Computed values

crystal  case  method  remark  adsorption energy for molecular (undissociated) adsorption, negative if favourable [eV]
bare W(110) surface  (diisopropylamino)silane adsorbed on a full inhibitor layer of butanethiol (bound by BuSH → C4H9* + S* + ½ H2; 2.7 per nm²), 1.48 nm² cell  optB88-vdW//r2SCAN+rVV10  not checked against measurements; the inhibitors move aside, over an unknown barrier  -1.44
bare Ru(0001) surface  HfCl4 adsorbed on a full inhibitor layer of hexafluoroacetylacetone (enol) (bound by Hhfac → C5HO2F6* + ½ H2; 2.5 per nm²), less one molecule per cell,, 1.57 nm² cell  rev-vdW-DF2//r2SCAN+rVV10  not checked against measurements  -2.42
amorphous Si2N2O surface terminated with 1.7 NH2, 3.4 OH and 3.4 NH groups per nm²  (cyclopentadienyl)tris(dimethylamido)hafnium adsorbed, 1.18 nm² cell  optB88-vdW//r2SCAN+rVV10  not checked against measurements; one patch of a glass that a learned potential made; the slab has a lower form  -1.14
non-crystalline TiO2 with 4.1 surface OH groups per square nanometer  bis(ethylcyclopentadienyl)ruthenium adsorbed on a full inhibitor layer of 3-hexyne (bound by hexyne + H* → C6H11*; 2.7 per nm²), less one molecule per cell,, 1.46 nm² cell  r2SCAN+rVV10  not checked against measurements; one patch of a glass that a learned potential made  -1.08
non-crystalline HfO2 with 6.7 surface OH groups per square nanometer  bis(ethylcyclopentadienyl)ruthenium adsorbed on a full inhibitor layer of bis(dimethylamino)dimethylsilane (bound by SiMe2(NMe2)2 + H* → SiC4H12N* + C2H7N; 1.7 per nm²), 1.19 nm² cell  ωB97M-V//r2SCAN+rVV10  not checked against measurements; one patch of a glass that a learned potential made  -0.93
hydroxylated ZrO2(-111) in the monoclinic phase, with 4.5 bridging OH/nm²  bis(ethylcyclopentadienyl)ruthenium adsorbed on a full inhibitor layer of aniline (bound by aniline + OH* → C6H6N* + H2O; 2.3 per nm²), less one molecule per cell,, 1.33 nm² cell  optB88-vdW//r2SCAN+rVV10  not checked against measurements  -1.46
amorphous Si3N4 with 4.3 NH2 and 4.3 NH per nm²  tricarbonyl(trimethylenemethane)ruthenium adsorbed on a full inhibitor layer of 1,2,4-triazole (bound by triazole + NH2* → C2H2N3* + NH3; 3.4 per nm²), less one molecule per cell,, 1.16 nm² cell  rev-vdW-DF2//r2SCAN+rVV10  not checked against measurements; one patch of a glass that a learned potential made; the slab has a lower form  -0.70
Si0.5Ge0.5(100)-(2×1) with the dangling bond of each dimer atom saturated by one Cl  BCl3 adsorbed, 1.22 nm² cell  r2SCAN+rVV10  not checked against measurements; one random arrangement of the alloy  -0.26
non-crystalline SiO2 with 4.1 surface OH groups per square nanometer  HfCl4 adsorbed on a full inhibitor layer of benzotriazole (bound by benzotriazole + OH* → C6H4N3* + H2O; 2.1 per nm²), 1.45 nm² cell  r2SCAN+rVV10  not checked against measurements; one patch of a glass that a learned potential made; the slab has a lower form  -1.13
Si(110) at 1 ML H coverage (one H on every top-layer Si)  AsH3 adsorbed, 1.25 nm² cell  HSE06-D3(BJ)//r2SCAN+rVV10  not checked against measurements  -0.23
bare Cu(111) surface  HfCl4 adsorbed on a full inhibitor layer of butylphosphonic acid (bound by BuPO3H2 → PC4H10O3* + ½ H2; 5.4 per nm²), less one molecule per cell,, 1.48 nm² cell  rev-vdW-DF2//r2SCAN+rVV10  not checked against measurements; the adsorbed precursor has a lower state, perhaps behind a barrier; the reference layer relaxed to a lower form  -0.26
non-crystalline Al2O3 with 7.2 surface OH groups per square nanometer  MoO2Cl2 adsorbed on a full inhibitor layer of 1,2-ethanedithiol (bound by ethanedithiol + OH* → C2H5S2* + H2O; 2.7 per nm²), less one molecule per cell,, 1.11 nm² cell  optB88-vdW//r2SCAN+rVV10  not checked against measurements; one patch of a glass that a learned potential made; the slab has a lower form  -1.51
bare TiN(100)  bis(cyclopentadienyl)ruthenium adsorbed on a full inhibitor layer of acetic acid (bound by AcOH → C2H3O2* + ½ H2; 5.6 per nm²), 1.78 nm² cell  optB88-vdW//r2SCAN+rVV10  not checked against measurements  -0.63
non-crystalline Ta2O5 with 4.7 surface OH groups per square nanometer  HfCl4 adsorbed on a full inhibitor layer of butylphosphonic acid (bound by BuPO3H2 + OH* → PC4H10O3* + H2O; 4.7 per nm²), less one molecule per cell,, 1.27 nm² cell  rev-vdW-DF2//r2SCAN+rVV10  not checked against measurements; includes a rearrangement of the surface; one patch of a glass that a learned potential made; the reference layer relaxed to a lower form; the slab has a lower form  -1.36
amorphous MoO3 with 4.1 OH per nm² (a model of molybdenum's native oxide)  tetraisopropoxohafnium adsorbed, 1.46 nm² cell  rev-vdW-DF2//r2SCAN+rVV10  not checked against measurements; includes a rearrangement of the surface; one patch of a glass that a learned potential made  -1.70
bare Mo(110) surface  MoCl5 adsorbed on a full inhibitor layer of butylamine (bound by BuNH2 → C4H10N* + ½ H2; 5.9 per nm²), less one molecule per cell,, 1.54 nm² cell  r2SCAN+rVV10  not checked against measurements; it binds more strongly between the inhibitors; the adsorbed precursor is ionized, so this holds only at about one per cell  -1.99